DyFe2PaO8 in I-4m2 was studied in HSE06 (remark: 4f levels left out), where its computed band-gap energy equals 1.6 eV.

PbCoTc2O8 in C2/m was studied in HSE06, where its computed band-gap energy equals 0.9 eV.

Within HSE06, Ba2AlBiAs in P2_1/m is found to have a computed band-gap energy of 0.0 eV.

KLiBr2 in Cmcm was studied in r2SCAN+rVV10, where its computed band-gap energy equals 5.1 eV.